Computed values

TaRh2Zn (P4/mmm) by GGA-PBEsol -> single-crystal elastic constant C13 200.5 GPa, single-crystal elastic constant C33 250.3 GPa, single-crystal elastic constant C44 102.7 GPa, Drude plasma energy ħω_p averaged over directions 6.091 eV, bare in-plane plasma frequency ω$_p$,ab 5.903 eV, Drude plasma frequency for light polarized along c 6.451 eV
GaNi$_2$Cd (P4/mmm, #123) by GGA-PBEsol -> single-crystal elastic constant C13 132.0 GPa, single-crystal elastic constant C33 179.9 GPa, single-crystal elastic constant C44 83.61 GPa, Drude plasma energy ħω_p averaged over directions 6.295 eV, bare in-plane plasma frequency ω$_p$,ab 6.242 eV, Drude plasma frequency for light polarized along c 6.398 eV
RhMoTa$_2$ (P4/mmm, #123) by GGA-PBEsol -> single-crystal elastic constant C13 174.8 GPa, single-crystal elastic constant C33 396.8 GPa, single-crystal elastic constant C44 84.38 GPa, VRH Poisson's ratio 0.343, polycrystalline longitudinal sound velocity 5.032 km s⁻¹, polycrystalline transverse sound velocity 2.460 km s⁻¹
AlPS$_4$ (I-4, #82) by rev-vdW-DF2 -> single-crystal elastic constant C13 28.00 GPa, single-crystal elastic constant C33 46.81 GPa, single-crystal elastic constant C44 32.16 GPa, VRH Poisson's ratio 0.237, polycrystalline longitudinal sound velocity 4.757 km s⁻¹, polycrystalline transverse sound velocity 2.794 km s⁻¹
BaPdO3 (P6322) by GGA-PBEsol -> single-crystal elastic constant C13 61.81 GPa, single-crystal elastic constant C33 232.5 GPa, single-crystal elastic constant C44 38.08 GPa, VRH Poisson's ratio 0.332, polycrystalline longitudinal sound velocity 4.867 km s⁻¹, polycrystalline transverse sound velocity 2.442 km s⁻¹
CuPdLa$_2$ (P4/mmm, #123) by GGA-PBEsol -> single-crystal elastic constant C13 54.82 GPa, single-crystal elastic constant C33 80.10 GPa, single-crystal elastic constant C44 13.02 GPa, Drude plasma energy ħω_p averaged over directions 4.996 eV, bare in-plane plasma frequency ω$_p$,ab 5.099 eV, Drude plasma frequency for light polarized along c 4.782 eV
Zn$_4$Cd$_4$S$_5$Se$_3$ (P3m1, #156) by GGA-PBEsol -> single-crystal elastic constant C13 43.22 GPa, single-crystal elastic constant C33 118.7 GPa, single-crystal elastic constant C44 17.18 GPa, VRH Poisson's ratio 0.347, polycrystalline longitudinal sound velocity 4.273 km s⁻¹, polycrystalline transverse sound velocity 2.070 km s⁻¹
BaSrSbCl (R3m) by GGA-PBEsol -> single-crystal elastic constant C13 17.52 GPa, single-crystal elastic constant C33 23.41 GPa, single-crystal elastic constant C44 15.36 GPa, VRH Poisson's ratio 0.291, polycrystalline longitudinal sound velocity 2.953 km s⁻¹, polycrystalline transverse sound velocity 1.604 km s⁻¹
GaY$_2$ (I4/mmm, #139) by HSE06 hybrid DFT -> single-crystal elastic constant C13 43.81 GPa, single-crystal elastic constant C33 83.63 GPa, single-crystal elastic constant C44 48.47 GPa, VRH Poisson's ratio 0.232, polycrystalline longitudinal sound velocity 4.495 km s⁻¹, polycrystalline transverse sound velocity 2.655 km s⁻¹
PdTiS$_2$ (P-6m2, #187) by GGA-PBEsol -> single-crystal elastic constant C13 71.47 GPa, single-crystal elastic constant C33 427.1 GPa, single-crystal elastic constant C44 15.85 GPa, Drude plasma energy ħω_p averaged over directions 3.618 eV, bare in-plane plasma frequency ω$_p$,ab 3.025 eV, Drude plasma frequency for light polarized along c 4.578 eV
GaSbAs2 (R-3m) by GGA-PBEsol -> single-crystal elastic constant C13 57.09 GPa, single-crystal elastic constant C33 120.8 GPa, single-crystal elastic constant C44 53.34 GPa, Drude plasma energy ħω_p averaged over directions 8.351 eV, bare in-plane plasma frequency ω$_p$,ab 8.200 eV, Drude plasma frequency for light polarized along c 8.645 eV
ZrBaN$_2$ (I-42d, #122) by GGA-PBEsol -> single-crystal elastic constant C13 72.36 GPa, single-crystal elastic constant C33 75.10 GPa, single-crystal elastic constant C44 37.27 GPa, VRH Poisson's ratio 0.353, polycrystalline longitudinal sound velocity 4.661 km s⁻¹, polycrystalline transverse sound velocity 2.224 km s⁻¹